Computed values

r2SCAN gives Zr_Sc (14-fold site) in rhombohedral NiPt2Sc4Zn (R-3m) (1 out of 16) an electronic density of states near the Fermi level (within about 0.4 eV) of 0.639 states/eV per atom. HSE06+D3(BJ) gives a two-dimensional (2D) nanosheet of monoclinic HfSeTe (P2_1/m) (number of layers: 1) a calculated min. direct gap of 0.706 eV. HSE06 gives trigonal HfInNTi (P-3m1) a calculated band gap Eg of 0.00 eV. r2SCAN predicts that monoclinic As3Ga3In2Sb2 (Cm) has a lattice constant a of 7.377 Å, a unit cell dimension b of 21.39 Å and a c-axis length of 4.242 Å. PET-MAD-S 1.6 (machine-learned potential) gives the (100) surface of TaIr2Ga (I4/mmm) (6.0 Å film) a surface energy σ of 2.70 J/m2. HSE12s predicts that Sb_As (site 3 of 4) in rhombohedral Al5As4In2P3 (R3m) (1 out of 12) has a calculated widest band gap in the vicinity of the Fermi level of 1.868 eV and a calculated energy of the lowest unoccupied state relative to the highest occupied state of 1.868 eV. In the lab, Fe2Si2U (I4/mmm) shows a = 3.951, c = 9.53 Å (ThCr2Si2 type). PBEsol predicts that tetragonal Fe2Si2U (I4/mmm) has a lattice constant a of 3.904 Å, a c-axis length of 9.152 Å, a mass per unit volume of 9.666 g/cc, an average nearest-neighbor distance ⟨dNN⟩ of 2.393 Å and a minimum interatomic distance of 2.239 Å. PET-OMAD-S (machine-learned potential) gives tetragonal GaSe4Y5 (I4/m) a formation enthalpy of -1.67 eV atom⁻¹. mBEEF gives the (1 0 1) facet of tetragonal Pd4Si4Sr (I4/m) (8.0 Å thick film) an electronic density of states near the Fermi level (within about 0.2 eV) of 0.346 states/eV per atom. PBEsol+DMFT predicts that tetragonal NbSnY (P4/nmm) has a highest long-lived on-site d-electron moment in the paramagnetic (PM) phase of 0.123 μB, a largest instantaneous d-shell magnetic moment of 1.752 μB and a quasiparticle mass renormalisation of 1.050. LDA gives tetragonal Ca2Ga2Sr (I4/mmm) an electronic density of states near the Fermi level (within about 0.2 eV) of 0.855 states/eV per atom. r2SCAN+rVV10 gives a sheet of NbNi2Te2Se (P21/m) (1 layer) a workfunction of 4.83 eV. SevenNet-0 (machine-learned potential) predicts that the (0 1 0) facet of orthorhombic Al3As2P (Cmc2_1) (10.3 Å thick film) has a surface energy σ of 0.61 J/m2. PBEsol predicts that the (100) surface of Co2Zn2Ga (P4/mbm) (11.8 Å film) has a workfunction of 4.38 eV. BEEF-vdW gives a neutral Pd vacancy in Sc3PdAg2 (P4/mmm) (24-atom cell, from the pure elements) (remark: doubtful: it includes the strain energy of another functional's geometry) a ΔEf of 2.44 eV. HISS gives a two-dimensional (2D) nanosheet of trigonal GaInTe2 (P-3m1) (2L) a calculated min. direct gap of 1.946 eV. PBEsol predicts that the (1 1 0) facet of orthorhombic InKSe (Cmcm) (11.8 Å thick film) has an electron affinity χ of 3.75 eV. r2SCAN predicts that the (11-20) facet of rhombohedral Ga4Ni3Sr3 (R3m) (20.5 Å thick film) has an electronic density of states near the Fermi level (within about 0.2 eV) of 0.516 states/eV per atom. BEEF-vdW gives orthorhombic Co3Cu3Ni (Imm2) (remark: doubtful: it includes the strain energy of another functional's geometry) a formation enthalpy of 0.08 eV atom⁻¹. r2SCAN+D3(BJ) gives the (10-10) facet of hexagonal Rh2SnY (P6_3/mmc) (3.8 Å thick film) an electronic density of states near the Fermi level (within about 0.2 eV) of 0.747 states/eV per atom. PBEsol+DMFT gives Cr_Al in CsCl-type AlRu (1 out of 16) a highest long-lived on-site d-electron moment in the paramagnetic (PM) phase of 0.413 μB and a largest instantaneous d-shell magnetic moment of 1.919 μB. HSE06 gives neutral V_Ag (next to 5 Ag and 7 Cu) in triclinic Ag3Cu4 (P1) (35-atom supercell) an electronic density of states near the Fermi level (within about 0.4 eV) of 0.234 states/eV per atom. optB88-vdW gives the (1 0 0) facet of orthorhombic GaPd2Sc2 (Immm) (8.5 Å thick film) a workfunction of 4.21 eV. TASK predicts that Au substituting for Cd (site 2 of 2) in Mg3Cd2HgS6 (Cm) (1 in 6) has a net magnetic moment of the simulation cell (spin only) of 1 μB and a maximum spin magnetic moment on a single atom of 0.291 μB. PBEsol predicts that the (0 0 1) facet of γ-FeLiO2 (4.1 Å thick film) has a workfunction of 4.79 eV. PBEsol gives the (1 1 0) facet of half-Heusler PtSbYb (4.6 Å thick film) a calculated band gap Eg of 0.00 eV. r2SCAN gives Ir_Co (next to 10 Co and 2 W) in tetragonal Co8W (I4/mmm) (1 out of 24) a lattice constant a of 7.593 Å, a c-axis length of 3.582 Å, an average distance from the impurity site to the 12 nearest atoms of 2.567 Å and a volume change per atom of 1.662 %. rMS-RPBEl gives a neutral Mg-on-Cu antisite in MgYNiCu (F-43m) (32-atom cell, from the pure elements) (remark: doubtful: it includes the strain energy of another functional's geometry) a ΔEf of 0.77 eV. HSE06 gives the (10-10) surface of Ca3Mg3In2Ga (P-62m) (20.6 Å film) a calculated band gap Eg of 0.00 eV. r2SCAN gives cubic Hf6In2N (Fm-3m) an electronic density of states near the Fermi level (within about 0.4 eV) of 0.748 states/eV per atom, a VRH shear modulus G of 45.08 GPa, a VRH Young's modulus of 121.9 GPa, an elastic modulus C11 of 166.5 GPa, an elastic modulus C12 of 122.5 GPa and an elastic modulus C44 of 72.54 GPa. r2SCAN gives N_O (site 4 of 4) in monoclinic O4ScTa (P2_1) (6.25% N substitution) a net magnetic moment of the simulation cell (spin only) of 0.999 μB and a maximum spin magnetic moment on a single atom of 0.520 μB. r2SCAN predicts that the (101) surface of V2Ir3Zn (P4/mmm) (10.7 Å film) has an electronic density of states near the Fermi level (within about 0.2 eV) of 0.745 states/eV per atom.